PET-OMAD-S (machine-learned potential) gives MoRh₅ (space group P-62m) an isotropic shear modulus μ (Hill approximation) of 133.8 GPa, a polycrystalline Young's modulus (Hill) of 349.5 GPa, an elastic constant C11 of 481.6 GPa, an elastic constant C12 of 200.0 GPa, an elastic constant C13 of 207.8 GPa and an elastic constant C33 of 505.0 GPa.
BLYP gives Ta₃Mo (space group Cmcm) (fixed V₃Mo cell) a near-Fermi-level density of states (DOS, window half-width ≈ 0.2 eV) of 0.708 states/eV per atom.
LDA predicts that Ag2SiSe3 (space group C2/c) (remark: doubtful: it includes the strain energy of another functional's geometry) has a formation energy per atom of -0.06 eV atom⁻¹.
PBEsol predicts that BaSb₂O₆ (space group P4/mmm) (-1% (001) biaxial strain) has a calculated electronic band gap of 0.00 eV.
PET-OMAD-S (machine-learned potential) gives Ir₃S₈ (space group R-3) an isotropic shear modulus μ (Hill approximation) of 82.54 GPa, a polycrystalline Young's modulus (Hill) of 197.4 GPa, an elastic constant C11 of 227.5 GPa, an elastic constant C12 of 56.73 GPa, an elastic constant C13 of 58.20 GPa and an elastic constant C33 of 178.7 GPa.
PET-OMat-S+D3(BJ) (machine-learned potential) predicts that Ga₄Te₃Se (space group P3m1) (at a pressure of 4.5 GPa) has an average volume per atom of 25.5 Å³/atom.
HSE06 gives Hg₃S₂Se (space group Immm) an average volume per atom of 21.8 Å³/atom.
PBEsol predicts that LiIn₂SbTe₂ (space group I-4m2) (+0.75% (110) biaxial strain) has an average volume per atom of 33.3 Å³/atom.
BEEF-vdW predicts that Hf2CN4 (space group P-3m1) (remark: without LO-TO splitting) has a top zone-centre optical mode of 2090 1/cm.
WC predicts that MnCuGa (space group P6₃/mmc) has a net magnetic moment μ of 1.02 Bohr magnetons per atom.
r2SCAN predicts that Sc₂SbTe (space group R-3m) has an average volume per atom of 25.6 Å³/atom.
r2SCAN predicts that LuTaO4 (space group P2/c) (+1.6% uniaxial strain along [010]) has a lowest q = 0 optical phonon frequency ν_opt (minus sign if imaginary) of 77.61 1/cm.